| formula | space group | case | method | remark | result |
|---|---|---|---|---|---|
| B- and P-doped silica glass with B:P:Si = 3:2:14 (simulated as Si28B6P4O75) | - | reaction Si-O + H2 → Si-H + H-O of one molecule with one Si-O bond, before the molecule approaches to attack Si with 4 O neighbours, at one 1.61 Å bond chosen for a low-lying transition state, the departing O joined to 2 Si at 149° to the bond | r²SCAN+rVV10 | the glass is a bond-switching model | partial charge of the attacked silicon from Bader analysis 3.28 e; Bader charge on the leaving O atom -1.62 e |
| Mo | Im-3m | free-standing 1.1 nm thick (100) film, 7 atomic layers, with 10.1 F atoms/nm² adsorbed in an ordered layer on the top face | r2SCAN | - | relaxed interlayer spacing d_1,2 (layers numbered from the top) 1.533 Å; relaxed interlayer spacing d_2,3 (layers numbered from the top) 1.575 Å; relaxed interlayer spacing d_3,4 (layers numbered from the top) 1.562 Å |
| an O vacancy near the interface of amorphous Al2O3 on amorphous InGaZn4O7 | - | 0.7 Å into the amorphous Al2O3 from interface 1, at a site bonded to 2 Al + 1 Zn, Fermi level at the VBM of amorphous InGaZn4O7, against O2 molecules | HSE06 | one site in one model; includes a wider rearrangement of the stack; not converged with the cell's size; a lower structure may be missing; not checked against measurements | defect formation energy E_f for q = +2 -0.83 eV |
| InGaZnO4 | P2/m | Si on Ga's site next to interstitial O, Ga and Zn ordered in rows, charge 0, spin 1/2, about C1 symmetry, nucleus: O with 1 Si at 1.70 Å and 1 Ga at 1.83 Å, 2.02 Å from the atom with the most spin | r²SCAN on HSE06 geometries | this charge is never the stable one | oxygen-17 quadrupole coupling constant (QCC) 7.06 MHz; spin density integrated over the atom's Voronoi cell 0.413 electrons |
| clean Ru(0001) | - | reaction WF6 → WF5* + F* (dissociative adsorption), periodic surface cell, 1.01 nm² | RPBE//r²SCAN+rVV10 | r2SCAN+rVV10 missed its lab check on barriers; a higher saddle may lie on the way; the saddle covers only a later part of the step | ΔE‡ (from the adsorbed state) 0.20 eV; transition-state energy relative to the separated reactants 1.15 eV; activation energy for the back reaction 0.26 eV |
| He + Mg system (two neutral atoms in free space) | - | zero of energy at infinitely separated atoms, lowest electronic state obtained | scalar-relativistic Hartree-Fock | not checked against measurements | E_int at R = 1.2 Å 5.191 eV; E_int at R = 1.3 Å 3.732 eV; E_int at R = 1.4 Å 2.789 eV; E_int at R = 1.5 Å 2.162 eV; E_int at R = 1.6 Å 1.727 eV; E_int at R = 1.8 Å 1.170 eV |
| HfO2 (amorphous, initially bare) after HCl adsorption to a surface coverage of 15.1 per square nanometer | - | removal of one surface atom as HfCl4(g), 1.20 nm^2 surface supercell | HSE06//r²SCAN+rVV10 | not checked against measurements; a rebuilt layer, which a real surface needn't reach; an upper bound; one patch of a glass that a learned potential made | lowest-energy removal cost among the sites examined, any ligands taken off the surface 0.60 eV |
| amorphous Si3N4, surface groups: 4.3 NH2/nm² + 4.3 NH/nm² | - | HfCl4 adsorbed on a full inhibitor layer of methanesulfonic acid (bound by MeSO3H + NH2* → CH3SO3* + NH3; 3.4 per nm²), simulation cell cross-section 1.16 nm² | rev-vdW-DF2//r²SCAN+rVV10 | not checked against measurements; one patch of a glass that a learned potential made; the slab has a lower form | molecular adsorption energy, E(surface + molecule) − E(surface) − E(molecule) -1.10 eV |
| surface reaction OH(ads) → H(ads) + O(ads) on Al-terminated Al3Ti(110) | - | - | r²SCAN+rVV10//rev-vdW-DF2 | the same calculation in rev-vdW-DF2 missed its lab check | activation energy from the adsorbed reactant 0.64 eV |
| cleavage of the Si–Ge bond by aqueous OH⁻ in the SiH(GeH3)2-GeH3 cluster model of SiGe | - | 3 extra explicit H2O, [etchant] = 1 M, associative pathway | LC-ωPBE-D3(BJ)/SMD//B3LYP-D4 | this method missed its lab check; ωB97M-V's barriers for Ge and SiGe are far above those from measured etch rates | activation free energy at 25 °C (largest rise from the reactants or any earlier minimum) 64.9 kJ mol⁻¹; lg(k/s⁻¹) per bond from Eyring theory at 25 °C and c(etchant) = 1 mol/L 1.4 |
| amorphous In-Ga-Zn-O (In:Ga:Zn = 1:3:6) | - | O atom (bonded to 1 In and 2 Ga; 2.60 Å from the defect) at interstitial H (charge -1; as H on metal; nearest metals Zn at 1.6 Å, Zn at 1.7 Å, Ga at 2.3 Å, Zn at 2.8 Å and In at 3.1 Å) | HSE06 on r²SCAN geometries | such values missed their lab check; a learned potential made the glass; usually not the lowest form at this charge | C_Q (e²qQ/h) of ¹⁷O 5.56 MHz |
| 12.5 cat.% La + 6.25 cat.% Si co-doped tetragonal ZrO2 (P42/nmc) with compensating O vacancies on 3.12% of O sites | - | relaxed lattice parameters and positions (zero stress), one Zr26La4Si2O62 SQS, no configurational averaging | r²SCAN+rVV10 | the tetragonal cell is distorted, and is tetragonal only on average | ρ 5.917 g/cm^3; effective polar phonon frequency ω_eff 273 cm-1 |
| a-SiCN:H with 39 at.% H (modeled as Si36N22C28H54) | - | reaction Si-CH3 + NH3 → Si-NH2 + CH4 of one molecule with one Si-CH3 bond, one typical bond, r = 1.87 Å, θ(Si–C–X) = 107°/111°/115°, nearest neighbors of attacked Si: 2 N and 2 C, of leaving C: 3 H and 1 Si | r²SCAN+rVV10 | this method missed its lab check on reaction energies; the glass is a bond-switching model | energy of reaction (referenced to the free gas and pristine glass, with the byproduct desorbed to the gas phase, negative when favorable) -0.73 eV |
| the aqueous equilibrium [Fe(CH3N5)(OH)(H2O)4]²⁺ + CH2N5⁻ ⇌ [Fe(CH3N5)2(OH)2(H2O)2]⁺ + H2O | - | ligand, in any protonation state: 5-aminotetrazolate | PBE0-D3(BJ)/SMD//B3LYP-D4 with 12 explicit outer waters | the same calculation in ωB97M-V/SMD missed its lab check; the method's mean absolute error on like measurements is 2.2 log units | log₁₀ K_bind (25 °C) 1.7 |
| Be and Sn co-doped wurtzite GaN (16.7% and 16.7% of cation sites, respectively) | - | relaxed lattice parameters and positions (zero stress), one Ga32Be8Sn8N48 SQS, no configurational averaging | PBEsol | not checked against measurements | unit-cell edge length a 3.179 Å; c 5.165 Å |
| clean Cu(111) | - | bis(ethylcyclopentadienyl)ruthenium adsorbed on a full inhibitor layer of diethyl sulfide (bound by Et2S → C4H9S* + ½ H2; 2.7 per nm²), less one molecule per cell,, simulation cell cross-section 1.48 nm² | rev-vdW-DF2//r²SCAN+rVV10 | not checked against measurements | molecular adsorption energy, E(surface + molecule) − E(surface) − E(molecule) -0.84 eV |